First-principles data

* Pd$_6$NiCu in P4/mmm, iridium dopant on a nickel site, on 1 of 4 sublattice sites: DFT-PBEsol density of states within about 0.4 eV of the Fermi level 1.385 states/eV per atom, spin polarisation near the Fermi level -19.81 %, net spin moment of the cell 6.307 μB, largest spin moment on one atom 0.885 μB
* MnGaGe in P4/nmm, scandium dopant on a manganese site, on 1 of 8 sublattice sites: DFT-r2SCAN density of states within about 0.4 eV of the Fermi level 0.419 states/eV per atom, spin polarisation near the Fermi level 5.47 %, net spin moment of the cell 17.49 μB, largest spin moment on one atom 2.864 μB
* Zr$_2$Pd$_2$Cu$_2$GaAl in P$\bar{4}$m2, indium dopant on a palladium site, doped with 25% indium: r2SCAN+SOC density of states within about 0.4 eV of the Fermi level 0.313 states/eV per atom
* Au2Cu8Ge in C2/m: r2SCAN+SOC density of states within about 0.4 eV of the Fermi level 0.307 states/eV per atom
* Y$_2$Zn$_4$GaAl$_3$ in P$\bar{4}$m2, neutral antisite gallium on the aluminum sublattice (4-fold site), periodic cell with 30 atoms: r2SCAN+SOC density of states within about 0.4 eV of the Fermi level 0.259 states/eV per atom
* V$_5$Rh$_4$Pd in P4/mmm, titanium dopant on a vanadium site (site 1 of 3), doped with 20% titanium: DFT-r2SCAN density of states within about 0.4 eV of the Fermi level 1.054 states/eV per atom
* PdAu2Zn5 in C2/m, Pt substituting for Pd, 1 in 4: optB88-vdW density of states within about 0.4 eV of the Fermi level 0.234 states/eV per atom
* Co$_5$Ni$_3$ in Cmmm, platinum dopant on a cobalt site (site 1 of 3), on 1 of 20 sublattice sites: r2SCAN+rVV10 density of states within about 0.4 eV of the Fermi level 0.849 states/eV per atom, spin polarisation near the Fermi level -68.52 %, net spin moment of the cell 44.21 μB, largest spin moment on one atom 1.998 μB
* Mg$_2$Sc$_6$N in Fm$\bar{3}$m, neutral nitrogen vacancy, periodic cell with 36 atoms: r2SCAN+D3(BJ)-ATM density of states within about 0.4 eV of the Fermi level 1.080 states/eV per atom
* CsCl-type VRu, potassium dopant on a vanadium site, on 1 of 16 sublattice sites: DFT-PBEsol density of states within about 0.4 eV of the Fermi level 1.309 states/eV per atom
* LaNi$_2$Al$_3$ in P6/mmm, yttrium dopant on a lanthanum site, on 1 of 9 sublattice sites: DFT-HSE06 density of states within about 0.4 eV of the Fermi level 0.480 states/eV per atom
* NbWV2S8 in Pmm2, neutral S vacancy (next to 1 V and 2 W), 24-atom cell: HSE06+D3(BJ) density of states within about 0.4 eV of the Fermi level 0.142 states/eV per atom, spin polarisation near the Fermi level -60.48 %, net spin moment of the cell 5.998 μB, largest spin moment on one atom 1.447 μB
* V8Ga2C3N3 in P-3m1: LAK density of states within about 0.4 eV of the Fermi level 0.602 states/eV per atom
* PtZn3 in Pm-3m, Mn substituting for Pt, 1 in 8: r2SCAN+rVV10 density of states within about 0.4 eV of the Fermi level 0.270 states/eV per atom, spin polarisation near the Fermi level -1.63 %, net spin moment of the cell 3.487 μB, largest spin moment on one atom 3.713 μB
* Fe3C in P6322, neutral C interstitial, 24-atom cell: DFT-PBEsol density of states within about 0.4 eV of the Fermi level 0.834 states/eV per atom, spin polarisation near the Fermi level -32.19 %, net spin moment of the cell 30.72 μB, largest spin moment on one atom 1.792 μB
* GaAl$_2$N$_2$As in P1, cadmium dopant on a gallium site (site 1 of 2), on 1 of 8 sublattice sites: TM density of states within about 0.4 eV of the Fermi level 0.061 states/eV per atom
* Zr3GaO in Cmcm: DFT-r2SCAN density of states within about 0.4 eV of the Fermi level 0.519 states/eV per atom
* TiCu$_3$S$_4$ in I$\bar{4}$2m, neutral copper vacancy (site 2 of 2), periodic cell with 32 atoms: optPBE-vdW density of states within about 0.4 eV of the Fermi level 0.765 states/eV per atom
* LaAgAl$_4$Ge$_2$ in R$\bar{3}$m: DFT-r2SCAN density of states within about 0.4 eV of the Fermi level 0.222 states/eV per atom
* CuGa$_4$ in P3$_1$21: DFT (LDA) density of states within about 0.4 eV of the Fermi level 0.339 states/eV per atom
* Co$_3$PtPd$_2$ in P3m1, zinc dopant on a palladium site (site 1 of 2), doped with 25% zinc: DFT-PBEsol density of states within about 0.4 eV of the Fermi level 1.030 states/eV per atom, spin polarisation near the Fermi level -58.33 %, net spin moment of the cell 11.8 μB, largest spin moment on one atom 1.949 μB
* PtCu$_2$Al in P4/mmm, neutral antisite aluminum on the platinum sublattice, periodic cell with 32 atoms: DFT-r2SCAN density of states within about 0.4 eV of the Fermi level 0.344 states/eV per atom
* Ag5Pd3Al in Imm2: DFT (LDA) density of states within about 0.4 eV of the Fermi level 0.303 states/eV per atom
* Ti$_2$Ni$_2$Sn in P4$_2$/mnm: DFT-HSE06 density of states within about 0.4 eV of the Fermi level 0.346 states/eV per atom